* Y2BiInTa2O12 in #13: a fit to the RPA's screening (on r2SCAN's bands) screening wave vector 1.41 Å⁻¹
* WTe3O12 in #2: a fit to the RPA's screening (on r2SCAN's bands) screening wave vector 1.40 Å⁻¹
* CaHfO3 in R3c: a fit to the RPA's screening (on r2SCAN's bands) screening wave vector 1.45 Å⁻¹
* PbY2SnTa2O12 in P2/c: a fit to the RPA's screening (on r2SCAN's bands) screening wave vector 1.41 Å⁻¹
* KBeAs in #194: a fit to the RPA's screening (on r2SCAN's bands) screening wave vector 1.17 Å⁻¹
* MoTe3O12 in #2: a fit to the RPA's screening (on r2SCAN's bands) screening wave vector 1.39 Å⁻¹